Crystal; Symmetry; Functional; Electron effective mass mn* (density of states) [m₀]; Electron effective density of states (Nc) at room temperature [cm⁻³]; ΔE to next CB (same spin) [eV]; Hole effective mass [m₀]; Hole DOS mass mdh [m₀]; Effective density of states in the valence band at room temperature [cm⁻³]
Li4Cr3Sn2V3O16; P1; r2SCAN+U; 18; 2e+21; 0.02; 18; 14; 1.3e+21